Simulation summary

[r²SCAN] GaZnAu2Ba (#119): volume per atom = 23.0 Å³/atom
[HSE] AuAsO4 (#82): volume per atom = 13.9 Å³/atom